Formula & Symmetry & Functional & Mean bond length between the Nb site and its 14 nearest neighbours [angstrom] \\
\hline
monoclinic TiNbSi4 & C2/m & r2SCAN & 2.851 \\